First-principles data

r2SCAN + T-matrix and Boltzmann transport predicts that As on O's site in MgO [Fm-3m] (neutral, 1 unpaired electron) (remark: this method missed its lab check; leaves out scattering by the defect's spin or reorientation) has a defect density threshold for 10% suppression of κ$_{ph}$ at T = 300 K of 1.2e+19 per cm³ and a defect density threshold for 50% suppression of κ$_{ph}$ at T = 300 K of 1.8e+20 per cm³.
PBEsol (partly with r2SCAN force constants) + T-matrix and Boltzmann transport gives the Cd$_\text{Si}$ defect in 3C-CSi (+1 charge state with 3 unpaired e⁻, excluding scattering by free carriers) (remark: the same calculation in r2SCAN missed its lab check on dopants that give free carriers; the defect's scattering is probably a little low; leaves out scattering by the defect's spin or reorientation; may not be converged in the phonon mesh; from a small supercell, whose images affect the defect strongly; sensitive to a small gap between the defect's levels) a defect density threshold for 10% suppression of κ$_{ph}$ at T = 300 K of 1.9e+18 per cm³ and a defect density threshold for 50% suppression of κ$_{ph}$ at T = 300 K of 4.6e+19 per cm³.
HSE06 (partly with r2SCAN force constants) + T-matrix and Boltzmann transport gives Co on Ga's site in ZnInGaO4 [R3m] (ordered model, neutral, 2 unpaired electrons, averaged over directions) (remark: the same calculation in r2SCAN missed its lab check; leaves out scattering by the defect's spin or reorientation; the real, disordered material conducts heat much less well) a defect density threshold for 10% suppression of κ$_{ph}$ at T = 300 K of 8.1e+20 per cm³.
PBEsol (partly with r2SCAN force constants) + T-matrix and Boltzmann transport gives the As$_\text{N}$ defect in c-BN (charge state q = 0) (remark: the same calculation in r2SCAN missed its lab check) a defect density threshold for 10% suppression of κ$_{ph}$ at T = 300 K of 2.7e+18 per cm³ and a defect density threshold for 50% suppression of κ$_{ph}$ at T = 300 K of 5.6e+19 per cm³.
PBEsol (partly with r2SCAN force constants) + T-matrix and Boltzmann transport gives Au on Al's site in wurtzite AlN [P63mc] (charge -2, no free-carrier scattering, averaged over directions) (remark: the same calculation in r2SCAN missed its lab check on dopants that give free carriers; the defect's scattering is probably a little low; may not be converged in the phonon mesh; from a small supercell, whose images affect the defect strongly; rough, as an atom is too loosely held to be harmonic) a defect density threshold for 10% suppression of κ$_{ph}$ at T = 300 K of 3.2e+18 per cm³ and a defect density threshold for 50% suppression of κ$_{ph}$ at T = 300 K of 4.8e+19 per cm³.
HSE06 (partly with r2SCAN force constants) + T-matrix and Boltzmann transport predicts that Ga on Al's site in alpha-Al2O3 [R-3c] (neutral, averaged over directions) (remark: the same calculation in r2SCAN missed its lab check) has a defect density threshold for 10% suppression of κ$_{ph}$ at T = 300 K of 6.3e+19 per cm³.
PBEsol (partly with r2SCAN force constants) + T-matrix and Boltzmann transport predicts that the Ru$_\text{C}$ defect in diamond (C) (charge state q = 0) (remark: the same calculation in r2SCAN missed its lab check; from a small supercell, whose images affect the defect strongly) has a defect density threshold for 10% suppression of κ$_{ph}$ at T = 300 K of 1.5e+18 per cm³ and a defect density threshold for 50% suppression of κ$_{ph}$ at T = 300 K of 2.2e+19 per cm³.
PBEsol (partly with r2SCAN force constants) + T-matrix and Boltzmann transport gives the Ir$_\text{Si}$ defect in Si (q = +1, without phonon-carrier scattering) (remark: the same calculation in r2SCAN missed its lab check on dopants that give free carriers; from a small supercell, whose images affect the defect strongly) a defect density threshold for 10% suppression of κ$_{ph}$ at T = 300 K of 1.6e+18 per cm³ and a defect density threshold for 50% suppression of κ$_{ph}$ at T = 300 K of 4.6e+19 per cm³.
PBEsol (partly with r2SCAN force constants) + T-matrix and Boltzmann transport predicts that W on Sn's site in rutile SnO2 [P42/mnm] (charge +2, no free-carrier scattering, averaged over directions) (remark: the same calculation in r2SCAN missed its lab check on dopants that give free carriers; the defect's scattering is probably a little low; the change in the bonds probably reaches beyond the atoms calculated) has a defect density threshold for 10% suppression of κ$_{ph}$ at T = 300 K of 2.1e+19 per cm³ and a defect density threshold for 50% suppression of κ$_{ph}$ at T = 300 K of 3.1e+20 per cm³.
r2SCAN + T-matrix and Boltzmann transport gives the nitrogen monovacancy (V_N) in GaN (q = +3, without phonon-carrier scattering, orientational average) (remark: this method missed its lab check on dopants that give free carriers; the defect's scattering is probably a little low; a lower structure may have been missed; this charge state may not be the stable one) a defect density threshold for 10% suppression of κ$_{ph}$ at T = 300 K of 3.9e+18 per cm³ and a defect density threshold for 50% suppression of κ$_{ph}$ at T = 300 K of 5.4e+19 per cm³.
r2SCAN + T-matrix and Boltzmann transport gives the Fe$_\text{Zn}$ defect in OZn (defects with charge +1 and 5 unpaired electrons, no phonon scattering by free carriers, mean over crystal directions) (remark: this method missed its lab check on dopants that give free carriers; the defect's scattering is probably a little low; leaves out scattering by the defect's spin or reorientation) a defect density threshold for 10% suppression of κ$_{ph}$ at T = 300 K of 1.4e+20 per cm³.
HSE06 (partly with r2SCAN force constants) + T-matrix and Boltzmann transport predicts that the Ca$_\text{In}$ defect in bixbyite In$_{2}$O$_{3}$ [Ia-3, cubic] (indium site of C2 point symmetry, charge q = -1, scattering from mobile carriers omitted) (remark: the same calculation in r2SCAN missed its lab check on dopants that give free carriers; the defect's scattering is probably a little low) has a defect density threshold for 10% suppression of κ$_{ph}$ at T = 300 K of 3.1e+20 per cm³.
PBEsol (partly with r2SCAN force constants) + T-matrix and Boltzmann transport predicts that the B$_\text{Ga}$ defect in beta-Ga$_{2}$O$_{3}$ (uncharged defect, B shifted from the tet. Ga position on relaxation, directional avg.) (remark: the same calculation in r2SCAN missed its lab check) has a defect density threshold for 10% suppression of κ$_{ph}$ at T = 300 K of 5.8e+19 per cm³ and a defect density threshold for 50% suppression of κ$_{ph}$ at T = 300 K of 9.6e+20 per cm³.
PBEsol (partly with r2SCAN force constants) + T-matrix and Boltzmann transport predicts that the H$_\text{As}$ defect in AsGa (charge state -2, H relaxed off-center, resembling an interstitial–vacancy pair, free-carrier scattering neglected) (remark: the same calculation in r2SCAN missed its lab check on dopants that give free carriers; the defect's scattering is probably a little low; may not be converged in the phonon mesh; from a small supercell, whose images affect the defect strongly; rough, as an atom is too loosely held to be harmonic; rough, as it relaxed to another structure than r2SCAN's; that move may be an artifact of one k-point; rough, as its distortion may be an artifact of one k-point) has a defect density threshold for 10% suppression of κ$_{ph}$ at T = 300 K of 1.7e+18 per cm³ and a defect density threshold for 50% suppression of κ$_{ph}$ at T = 300 K of 2.8e+19 per cm³.
HSE06 (partly with r2SCAN force constants) + T-matrix and Boltzmann transport predicts that P on Si's site in beta-Si3N4 [P63/m] (charge -1, P relaxed off the site, like an interstitial beside a vacancy, no free-carrier scattering, averaged over directions) (remark: the same calculation in r2SCAN missed its lab check on dopants that give free carriers; the defect's scattering is probably a little low; this method makes the pure crystal's conductivity far too high; a defect's relative effect may be much too large) has a defect density threshold for 10% suppression of κ$_{ph}$ at T = 300 K of 8.8e+18 per cm³ and a defect density threshold for 50% suppression of κ$_{ph}$ at T = 300 K of 1.3e+20 per cm³.
PBEsol (partly with r2SCAN force constants) + T-matrix and Boltzmann transport predicts that As on B's site in zinc-blende BP [F-43m] (charge +2, no free-carrier scattering) (remark: the same calculation in r2SCAN missed its lab check on dopants that give free carriers; from a small supercell, whose images affect the defect strongly) has a defect density threshold for 10% suppression of κ$_{ph}$ at T = 300 K of 1.4e+18 per cm³ and a defect density threshold for 50% suppression of κ$_{ph}$ at T = 300 K of 3.5e+19 per cm³.